First-principles data

monoclinic As4 Hf1 Pd4 Ti1 Zr1 (Pm) was studied in r²SCAN, where its nearest neighbours (Pd–As) equals 2.48 Å, its nearest neighbours (Ti–As) equals 2.53 Å, its nearest neighbours (Zr–As) equals 2.74 Å and its nearest neighbours (Hf–As) equals 2.76 Å.